Computed values

Crystal & Case & Method & Remark & Result \\
\hline
TiN(111), with a full layer of O in the places of the next N, and H on one O in three & Si atom (in C3H9Si; bonded to 3 C, and to O of the surface) of the adsorbed product of the step O-H* + SiMe3(NMe2) → O-SiMe3* + HNMe2, coverage 1.08 per nm² & r2SCAN ΔSCF on r2SCAN+rVV10 geometries & not checked against measurements; an idealized termination; the product may have lower forms; the hole is probably overscreened in this small cell & core-level Si 2p3/2 binding-energy shift (relative to Si bonded to N and 3 C in gaseous SiMe3(NMe2), after adding the adsorbate-free surface's work function) -1.14 eV; final-state (screening) part of the Si 2p3/2 shift (relative to Si bonded to N and 3 C in gaseous SiMe3(NMe2), after adding the adsorbate-free surface's work function) -1.47 eV \\
dried amorphous SiO2, with strained, exposed Si and 1.4 free OH per nm² & O atom (in CH3O; bonded to C, and to Si of the surface; accepting an H bond from O) of reacted Hf(OMe)4 (split into C3H9HfO3 (on O and Si) and CH3O (on Si)), coverage 0.69 per nm² & HSE06 ΔSCF on r2SCAN+rVV10 geometries & its lab check passed, but had no case like this; one small patch, and a learned potential made the glass; the surface is metastable, as it has a lower form; other products may be lower & core-level O 1s binding energy (from the vacuum level of the adsorbate-free surface, calibrated to one measured line) 537.99 eV; core-level O 1s binding-energy shift (relative to the substrate's own line) -0.17 eV \\
clean Si(001)-(2×1) & reaction Te (adatom) + Si (top layer) → Te (top layer) + Si (adatom) (an adatom's exchange into the top layer), 2.36 nm² cell & transition-state theory on HSE06-D3(BJ)//r2SCAN+rVV10 & not checked against measurements; a structure isn't fully relaxed & log10 of the rate constant of crossing the barrier in s⁻¹ (400 °C) -0.4; log10 of the rate constant of crossing the barrier in s⁻¹ (600 °C) 2.7; log10 of the rate constant of crossing the barrier in s⁻¹ (800 °C) 4.7; log10 of the rate constant of crossing the barrier in s⁻¹ (1000 °C) 6.0 \\
Ir/GaSe monolayer with one upper-face Se monovacancy (one Ir atom, no substrate) & - & HSE06+rVV10 on r2SCAN+rVV10 geometries & not checked against measurements; a trap on the path costs more to leave; from below, a trap on the path costs more to leave; assumes that the spin changes freely; leaving the opening costs more & barrier to pass through the sheet from where it lands (from above) 4.09 eV; barrier to pass through the sheet from where it lands (from below) 0.15 eV \\